DFT results

According to r2SCAN molecular dynamics, the recoil ejection of TiO2 from the surface of clean TiN(100) surface after addition of 5.6 O/nm² (Ti at z_top − 1.04 Å (z_top = highest atom), TiO2 kicked as one unit along the outward normal with its shared ligands, bonded to the surface via 2 Ti-N and 2 O-Ti, A = 0.71 nm², T = 0 K, 16.89 eV recoil, single trajectory) has a maximum attractive force on the departing TiO2 of 7.74 eV/Å, a Δz(TiO2) at peak force of 0.610 Å, a polar emission angle of TiO2 on clearing the surface of 1 degrees, a lateral kinetic energy of TiO2 as it clears the surface of 0.00 eV, an internal kinetic energy E_kin,int of TiO2 on clearing the surface of 0.85 eV and a kinetic energy in the slab upon escape of the TiO2 species of 1.32 eV.